First-principles data

compound, functional, result
O2 on monolayer platinum supported on iridium (111) at an oxygen coverage of 3/8 monolayer (oxygen placed away from the pair), "BEEF-vdW (VASP, free layers: 2, k points: 12, layers: 4, spin orbit: False)", ΔE‡(O2 dissociation) 1.11 eV; O2 dissociative chemisorption energy 0.87 eV; work function Φ before O2 reaches the surface 6.38 eV
the reaction of HF and CH3OH with F3Si-OSiF3, "MP2 (Psi4, basis: jun-cc-pV(Q+d)Z)", reaction barrier -0.122 eV
O_ads on Au(111) covered with one monolayer of Re, the mean of r²SCAN and BEEF-vdW, adsorption energy of oxygen at a coverage of 1/4 ML -3.91 eV; adsorption energy of oxygen on increasing the coverage from 1/4 to 1/2 ML -3.93 eV; energy change ΔE for reversing the order of the top two layers beneath an oxygen adlayer 1.2 eV atom⁻¹
Cu Σ5(310) GB (form II) + O_i (site 3), "r²SCAN (our DFT code, on a learned potential's structure)", RA product 0.784 fΩ m²
O/Ni(111) (ε = +2%), the mean of r²SCAN and BEEF-vdW, adsorption energy of oxygen at a coverage of 1/4 ML -2.47 eV; adsorption energy of oxygen on increasing the coverage from 1/4 to 1/2 ML -1.58 eV; differential O chemisorption energy (1/2 → 1 ML) -0.11 eV; work function shift at 1/4 ML coverage 0.90 eV; wavenumber of the perpendicular mode of adsorbed O at 1/4 ML 481 1/cm; energy change ΔE for reversing the order of the top two layers beneath an oxygen adlayer 0.00 eV atom⁻¹
O/V(110) system after a total O2 exposure of 1000 L at T = 250 K, kinetic Monte Carlo on r²SCAN (VASP), oxygen surface coverage 1 ML
Ru (20-21) grain boundary with O at interstitial site 3, "r²SCAN (our DFT code, on a learned potential's structure, cutoff ev: 520, lead ang: 27, mesh ang: 28, transmission mesh ang: 130)", RA product 0.567 fΩ m²
Ru (11-22) grain boundary with C at interstitial site 2, r2SCAN, E_seg per defect -0.11 eV; grain boundary excess volume 0.346 Å
"Sn-for-Si substitution at plane 3, site 3 (4-fold coordinated by Si) in a-Ni0.50Si0.50-on-Si contact sample 4", r2SCAN, dopant-induced volume change 7.47 Å³; post-dopant-removal residual energy 0.0014 eV; residual volume change after dopant removal (absolute value) 0.25 Å³
"tin incorporated on the silicon site surrounded by 3 Ti, 2 Ge and 1 Si (plane 1, site 1) in sample 3 of Si0.5Ge0.5 contacted with amorphous Ti0.62(Si,Ge)0.38", "r²SCAN (VASP, relaxed, k points: 4, spin orbit: False)", segregation energy E_seg from the bulk -0.38 eV; change in electron Schottky barrier height -0.06 eV; dopant-induced volume change 8.03 Å³
SiF2 insertion into H3Si-OH, "CCSD(T) (PySCF, basis: cc-pV(T+d)Z, threshold: 3e-05)", activation barrier for insertion 31.19 kJ mol⁻¹
Σ13(320) grain boundary in Ir with substitutional Cl at the loose site, "r²SCAN (our DFT code, on a learned potential's structure, grain ang: 15, mesh ang: 24, relaxed ang: 11)", E_seg per defect -3.39 eV